First-principles data

BiSbSe3 [R3m] | r²SCAN+D3(BJ) (remark: doubtful: it includes the strain energy of another functional's geometry) | formation enthalpy: -0.3 eV/atom
FeSi-type OsSi [P213] | LDA | formation enthalpy: -0.4 eV/atom [lab value: formation enthalpy = -65.2 kJ/mol, or -0.338 eV/atom (298 K)]
AuCu5Sn4Bi2 [Cm] | LDA (remark: doubtful: it includes the strain energy of another functional's geometry) | formation enthalpy: 0.0 eV/atom
zinc tin nitride [R3̄m] | PET-OMat-S (machine-learned potential) | formation enthalpy: 0.3 eV/atom
CrTiHfN₃ [P3m1] | SevenNet-l3i5 (machine-learned potential) | formation enthalpy: -1.3 eV/atom
HfTaMoC₃ [C2/c] | PBE | formation enthalpy: -0.5 eV/atom
ordered Mg₀.₂₅Zn₀.₇₅S [Pmn2₁] | SevenNet-l3i5+D3(BJ) (machine-learned potential) | formation enthalpy: -1.0 eV/atom
Pb₂Zr₇O₁₆ [R3̄] | PBE (remark: doubtful: it includes the strain energy of another functional's geometry) | formation enthalpy: -3.0 eV/atom
Au₂CuIn [Pmmm] | revTPSS (remark: doubtful: it includes the strain energy of another functional's geometry) | formation enthalpy: -0.1 eV/atom
ordered Si₀.₅Ge₀.₂₅Sn₀.₂₅ [R3m] | PET-OMat-S (machine-learned potential) | formation enthalpy: 0.1 eV/atom
CuBiCl₄ [C2/m] | PET-OMAD-S+D3(BJ) (machine-learned potential) | formation enthalpy: -0.8 eV/atom
ordered Hf₀.₅Zr₀.₂₅Ti₀.₂₅S₂ [I4̄] | SevenNet-l3i5 (machine-learned potential) | formation enthalpy: -1.3 eV/atom